First-principles data

monoclinic K2SnSeTe (P21/m)
functional: mTASK
median ħω of optical transitions: 4.271 eV

SrPbMgH6 (P3m1), +3.6% shear strain between [0001] and [1-100]
functional: optB86b-vdW
median ħω of optical transitions: 4.314 eV

cubic SiCl4 (I-43m), keeping the SiBr4 lattice
functional: rev-vdW-DF2
median ħω of optical transitions: 10.10 eV

Cs2TlCl5 (I4mm)
functional: DFT-r2SCAN
median ħω of optical transitions: 9.426 eV

Ag3PO4 (P-43m)
functional: MS0
median ħω of optical transitions: 7.593 eV

tetragonal CdAs2 (I4122), +2% (110) biaxial strain, out-of-plane dimension fixed
functional: mBEEF
median ħω of optical transitions: 3.208 eV
energy relative to the unstrained structure: 5.255 meV per atom
mean biaxial stress (tension positive): 1.899 GPa

monoclinic Pb2HgO2Cl2 (C2/m), +2.4% (010) biaxial strain, out-of-plane dimension fixed
functional: rev-vdW-DF2
median ħω of optical transitions: 5.812 eV
energy relative to the unstrained structure: 4.620 meV per atom
mean biaxial stress (tension positive): 1.526 GPa

orthorhombic La4TiZrO10 (Amm2)
functional: DFT-r2SCAN
median ħω of optical transitions: 8.265 eV

tetragonal K2MgCl2I2 (I4/mmm), 1 GPa
functional: DFT-r2SCAN
median ħω of optical transitions: 8.719 eV

orthorhombic Cu2ZnGeS4 (Ama2), -3% biaxial strain parallel to (001)
functional: HLE17
remark: doubtful: the result may owe much to the strain of another method's geometry
median ħω of optical transitions: 5.767 eV

InSnO3 (P-31m)
functional: DFT-r2SCAN
median ħω of optical transitions: 6.623 eV

tetragonal W3MoO12 (I4mm), ε_[100] = +2.4%, uniaxial
functional: DFT-PBEsol
median ħω of optical transitions: 3.977 eV
energy relative to the unstrained structure: 11.26 meV per atom
σ (uniaxial, tension positive): 10.90 GPa

monoclinic Li2CuSbS4 (Pc)
functional: DFT-PBEsol
median ħω of optical transitions: 4.089 eV

P (Pa-3)
functional: v2-sregTM
median ħω of optical transitions: 3.779 eV

orthorhombic CsPbBr3 (Pnma)
functional: DFT-PBEsol
median ħω of optical transitions: 5.715 eV

orthorhombic AgInTe2 (Pmc21)
functional: B1WC
median ħω of optical transitions: 4.406 eV